- Cu2Te (001) surface (space group C2/m), Te termination above Cu: r2SCAN+rVV10 surface energy 0.2 J/m^2
- MnFeCo6 (001) surface (space group Amm2), MnCo3 termination above FeCo3 and, on the other side, FeCo3 termination above MnCo3: DFT-r2SCAN averaged surface energy E_surf 2.41 J/m^2, average isotropic surface stress (positive = tensile) 2.1 N/m
- diamond cubic Si (space group Fd-3m), Au_{Si}-C_{i} associate: DFT-HSE06 (remark: Au_Si–C_i can rearrange into a lower defect) binding energy for n-type limit, EF = Ec (positive means attraction) 1.57 eV, binding energy for neutral defects (positive means attraction) 1.44 eV
- Cd3TeS2 (space group Fdd2), N on S's site, site 8a at 0 0 0.64: r2SCAN+rVV10 with HSE06 band edges (remark: further charges may be stable) transition level ε(0/1−) measured from the VBM 0.34 eV, transition level ε(0/1−) measured down from the CBM 1.33 eV
- VSbSe4 (space group C2/m): r2SCAN+rVV10 exfoliation energy 18.5 meV/Å², E_exf per atom 74 meV/atom, exfoliation energy relative to a lower-energy bulk stacking 18.7 meV/Å²
- TaMnIrPt (100) surface (space group Pmmm), TaPt termination above MnIr and, on the other side, MnIr termination above TaPt: DFT-r2SCAN averaged surface energy E_surf 2.54 J/m^2, average isotropic surface stress (positive = tensile) 3.9 N/m
- Ba3In2O5Cl2 (space group I4/mmm), (001) surface, ending in Cl over Ba, from the bulk band edges: DFT-r2SCAN conduction band minimum below the vacuum level 3.5 eV
- YOF (space group Pnma), (101) surface, ending in F (out of YF) over Y (out of YF) and O, from the bulk band edges: DFT-r2SCAN valence band maximum below the vacuum level 6.0 eV
- Cu2ZrTe3 (space group C2/m), Cu vacancy, site 4i at 0.29 0 0.58: r2SCAN+rVV10 with HSE06 band edges transition level ε(0/1−) measured from the VBM 0.02 eV, transition level ε(0/1−) measured down from the CBM 0.28 eV
- Sr2CoAuN (space group P4/mmm), (110) surface, ending in half a plane of Sr over CoAuN: DFT-r2SCAN surface energy 0.9 J/m^2
- ScCrF6 (100) surface (space group Fm-3m), F termination above ScCrF4, from the bulk band edges: r2SCAN+U conduction band minimum below the vacuum level 5.2 eV
- Pt2Ga3 (space group P-3m1), (10-10) surface, ending in half a plane of Ga over PtGa: DFT-r2SCAN work function φ 4.5 eV